{"formula": "TiSiO4", "sg": "Cmmm", "xc": "PET-OMAD-S+D3(BJ) (machine-learned potential)", "incompressibility [GPa]": 258}
{"formula": "SrCdSn", "sg": "P63mc", "xc": "HSE06", "incompressibility [GPa]": 40}
{"formula": "lithium hexafluorotantalate (LiTaF6)", "sg": "C2/m", "xc": "PBEsol", "incompressibility [GPa]": 11}
{"formula": "Be1 Li2 Si1 Te4", "sg": "I-4", "xc": "PET-OMat-S (machine-learned potential)", "incompressibility [GPa]": 30}
{"formula": "Cu2 S1 Te3 Y2", "sg": "Cm", "xc": "PET-MAD-S 1.6 (machine-learned potential)", "incompressibility [GPa]": 57}
{"formula": "ZnNi2Sb", "sg": "Fm-3m", "xc": "HSE06", "incompressibility [GPa]": 135}
{"formula": "C1 Na1 P1", "sg": "Cc", "xc": "PET-OMat-S (machine-learned potential)", "incompressibility [GPa]": 8}
{"formula": "P1 Pb1 Sr1", "sg": "P4/nmm", "xc": "HSE06", "incompressibility [GPa]": 41}
{"formula": "Ta3Ir", "sg": "Pm-3n", "xc": "MACE-MPA-0 (machine-learned potential)", "incompressibility [GPa]": 328}
{"formula": "Ag2HgSnTe4", "sg": "I-42m", "xc": "PET-OMat-S (machine-learned potential)", "incompressibility [GPa]": 36}
{"formula": "La6As2SbBi3", "sg": "C2/m", "xc": "PET-MAD-S 1.6 (machine-learned potential)", "incompressibility [GPa]": 47}
{"formula": "Mg2NiIr", "sg": "Fm-3m", "xc": "PBEsol", "incompressibility [GPa]": 127}
{"formula": "Cu2Al2SeTe3", "sg": "C2", "xc": "PBEsol", "incompressibility [GPa]": 61}
{"formula": "Ga2 Ge1 Ni2", "sg": "P-3m1", "xc": "PBEsol", "incompressibility [GPa]": 137}
{"formula": "Rb2Au6Se3S", "sg": "Cm", "xc": "r²SCAN", "incompressibility [GPa]": 14}
{"formula": "Ga1 In3 S2 Se1 Te1", "sg": "Cm", "xc": "HSE06+D3(BJ)", "incompressibility [GPa]": 32}